Within DFT (PBEsol), C14 Cu2Cd (r2SCAN structure) is found to have an areal ballistic conductance for transport normal to the (0001) plane of 0.713 ×10¹⁵ S/m², an areal ballistic conductance for transport normal to the (10-10) plane of 0.809 ×10¹⁵ S/m², an areal ballistic conductance for transport normal to the (11-20) plane of 0.836 ×10¹⁵ S/m² and an areal ballistic conductance for transport normal to the (10-11) plane of 0.798 ×10¹⁵ S/m².